[r2SCAN] Ba4LaO5 (101) in I4: surface formation energy = 0.5 J m⁻²